## YIn2SnSe4 (P2/m), Bi substituting for Sn, 1 in 4
DFT-r2SCAN results
substitution energy: -0.10 eV

## orthorhombic ytterbium(II) bromide(0 0 1) surface (Pbcn, No. 60), 10.8-Å-thick slab
HSE12s results
theoretical band gap: 4.03 eV

## rhombohedral HfTaCN(11-20) surface (R-3m, No. 166), 7.9-Å-thick slab
DFT-r2SCAN results
average nearest-neighbor distance ⟨dNN⟩: 2.135 angstrom
film thickness t from the outermost nuclear positions: 6.389 angstrom
shortest interatomic distance: 2.036 angstrom

## triclinic Sn5GeSi6N16 (P1, No. 1)
DFT-PBEsol results
transverse elastic wave velocity in the polycrystal: 3.909 km/s
Debye temperature from elastic constants: 551.6 K

## Ge3N4 (I41/amd), Cu substituting for Ge (4-fold site), 1 in 12
DFT-PBEsol results
substitution energy: 4.33 eV

## orthorhombic Sn3Si2 (Imm2, No. 44)
DFT-r2SCAN results
ΔHf: 0.13 eV/atom

## tetragonal La2Pt2Au(1 0 1) surface (P4/mbm, No. 127), 12.1-Å-thick slab
DFT-HSE06 results
theoretical band gap: 0.00 eV

## rhombohedral ScAl2CNO (R-3m, No. 166), Cl dopant on an O site, 1/8 substitution
DFT-r2SCAN results
lattice parameter along the a axis: 3.231 angstrom
c lattice constant: 45.26 angstrom
mean dopant–nearest-neighbour distance: 2.403 angstrom
change in average atomic volume: 2.235 %

## orthorhombic TaNb2N3 (Imm2, No. 44), neutral N vacancy defect (site 2 of 4), pure-element reservoirs, 24-atom supercell
r2SCAN-L results
remark: doubtful: it includes the strain energy of another functional's geometry
defect formation energy: 4.87 eV

## tetragonal BeSiSb2(1 1 0) surface (I-42d, No. 122), 12.3-Å-thick slab
DFT (LDA) results
E_vac − E_VBM: 4.92 eV

## CaZnIn5 (P4/mmm), Pb substituting for In (12-fold site), 1 in 20
DFT-r2SCAN results
substitution energy: 0.03 eV

## trigonal WTi2O6(10-10) surface (P-31m, No. 162), 4.3-Å-thick slab
DFT-r2SCAN results
average nearest-neighbor distance ⟨dNN⟩: 1.911 angstrom
film thickness t from the outermost nuclear positions: 2.735 angstrom
shortest interatomic distance: 1.885 angstrom

## tetragonal ZrMoN(1 0 0) surface (P4/nmm, No. 129), 8.0-Å-thick slab
r2SCAN+SOC results
work function Φ: 3.26 eV

## hexagonal Zr5Pb3As (P6_3/mcm, No. 193), Sn dopant on an As site, 1/4 substitution
r2SCAN+SOC results
remark: doubtful: it includes the strain energy of another functional's geometry
substitution energy: 1.95 eV

## rhombohedral AgCrTe2(11-20) surface (R-3m, No. 166), 5.9-Å-thick slab
DFT-r2SCAN results
work function Φ: 5.04 eV

## rhombohedral PtNi2Si4(11-20) surface (R-3m, No. 166), 7.3-Å-thick slab
DFT-HSE06 results
remark: doubtful
N(E) within ~0.2 eV of EF: 0.301 states/eV per atom

## tetragonal U2N2Te (I4/mmm, No. 139)
DFT-r2SCAN results
N(E) within ~0.2 eV of EF: 0.673 states/eV per atom
spin polarization P close to the Fermi level: 100 %
largest local magnetic moment (spin contribution): 1.958 μB

## hexagonal Hf2CBi(11-20) surface (P6_3/mmc, No. 194), 3.4-Å-thick slab
DFT-HSE06 results
remark: doubtful: it includes the strain energy of another functional's geometry
surface energy: 1.30 J/m2

## Mn2FeTaO6 (R3), neutral Mn-on-Fe antisite, 40-atom cell
DFT-HSE06 results
theoretical largest gap near EF: 1.549 eV
theoretical energy gap between occupied and unoccupied states: 1.549 eV
total spin magnetic moment of the cell: 21 μB
largest local magnetic moment (spin contribution): 4.332 μB

## monoclinic AgSbSe3 (C2/m, No. 12)
PET-OMat-S (machine-learned potential) results
average volume per atom: 28.2 Å³ per atom

## cubic V3Zn2N (P4_132, No. 213)
PET-OMAD-S (machine-learned potential) results
average volume per atom: 11.4 Å³ per atom

## tetragonal uranium oxytelluride (P4/nmm, No. 129), neutral Te vacancy defect, 24 atoms/cell
DFT-r2SCAN results
total spin magnetic moment of the cell: 18 μB
largest local magnetic moment (spin contribution): 2.280 μB

## tetragonal Sc2TiRh5B2 (P4/mbm, No. 127), Se dopant on a B site, 1/8 substitution
DFT-r2SCAN results
N(E) within ~0.4 eV of EF: 0.316 states/eV per atom

## cubic MoMn2Ga (Fm-3m, No. 225)
DFT-r2SCAN results
remark: doubtful
N(E) within ~0.2 eV of EF: 0.456 states/eV per atom
⟨vF⟩: 3.527 10⁵ m/s
spin polarization P close to the Fermi level: -27.34 %
largest local magnetic moment (spin contribution): 3.454 μB